When CsFeCl3·2H2O in Pcca is calculated with r²SCAN+U, the zz component of the O electric-field-gradient tensor in its principal axis system is -13.8 ×10²¹ V/m², the ηQ(O) is 0.72, the magnitude of CQ(O) is 8.56 MHz and the highest ν_NQR(O) is 2.37 MHz.
When Cs3ThU3Se8 in R-3m is calculated with r²SCAN+rVV10, the zz component of the Cs electric-field-gradient tensor in its principal axis system is -11.3 ×10²¹ V/m², the ηQ(Cs) is 0.51, the magnitude of CQ(Cs) is 0.937 MHz, the highest ν_NQR(Cs) is 0.195 MHz, the zz component of the Th electric-field-gradient tensor in its principal axis system is 11.3 ×10²¹ V/m² and the ηQ(Th) is 0.00.